Calculated properties

LDA gives wurtzite cadmium monoxide a lowest optical phonon at the zone centre (negative if imaginary) of 54.29 cm⁻¹.

PBEsol predicts that Ba2RuZnO6 (space group Fm-3m) (-2% uniaxial strain along [111]) (remark: not the ground state) has a calculated band gap of 0.00 eV.